Computed values

We ran HSE06 on the point defect C_i in m-hafnium dioxide (charge -1, spin 1/2, about C1 symmetry, nucleus: Hf with 7 O at 2.11 to 2.31 Å and 1 C at 2.17 Å, 2.17 Å from the atom with the most spin) (remark: this charge is never the stable one) and found that its Voronoi spin population of the atom is 0.021 electrons, its PAW-sphere p spin population of the atom is 0.001 electrons and its d-projected spin magnetization within the atom's PAW sphere is 0.013 electrons.